Calculated properties

Task: estimate the r2SCAN+SOC result for LaP7 [P2_1/c, No. 14] (remark: The undoped crystal's own electrons and holes change the coefficient by 10 μV/K or more up to 10¹⁹ per cm³ at 900 K, and the second set's often at heavier doping and lower temperature too. Those values hang on the gap, and on giving electrons and holes the same relaxation time. r2SCAN usually makes a gap too narrow. HSE06 gives these bands a gap of 1.43 eV).
Answer: largest principal value of the undoped σ/τ tensor at 600 K 0.00097 ×10¹⁸ per Ω m s, largest principal value of the undoped σ/τ tensor at 900 K 0.044 ×10¹⁸ per Ω m s, second-largest principal value of intrinsic σ/τ at 600 K 0.00032 ×10¹⁸ per Ω m s, second-largest principal value of intrinsic σ/τ at 900 K 0.014 ×10¹⁸ per Ω m s, σ/τ (no doping, third principal direction, T = 600 K) 0.00021 ×10¹⁸ per Ω m s and σ/τ (no doping, third principal direction, T = 900 K) 0.012 ×10¹⁸ per Ω m s

Q: What does HSE06+SOC give for Cu2MgTiSe4 [I-42m, No. 121]?
A: The intrinsic electrical conductivity in the a direction divided by the relaxation time at 900 K is 0.00029 ×10¹⁸ per Ω m s and the intrinsic electrical conductivity in the c direction divided by the relaxation time at 900 K is 0.00026 ×10¹⁸ per Ω m s.